DFT results

compound	space group	functional	result
BiHfPZr	P6_3mc, hexagonal	DFT (r2SCAN)	per-atom electron population of the occupied Bi(6p) states 3.6; occupied Bi 6p band centre relative to EF -2.79 eV; per-atom electron population of the occupied P(3p) states 3.7; occupied P 3p band centre relative to EF -4.28 eV
BaGaAlTe4	P4/nbm	r2SCAN+rVV10	shear modulus G 15.5 GPa; tensile modulus 38.8 GPa; Poisson's coefficient ν 0.25; density 5.08 g/cc; K 25.7 GPa; universal anisotropy index A^U 0.22
NiZr5	P4/mmm, tetragonal	DFT (r2SCAN)	bulk modulus 103 GPa
AgLaS3Sr	C2/m, monoclinic	r2SCAN+rVV10	elastic modulus c11 82.7 GPa; elastic modulus c12 33.4 GPa; elastic modulus c13 43.9 GPa; elastic modulus c22 111 GPa; elastic modulus c23 46.3 GPa; elastic modulus c33 93.6 GPa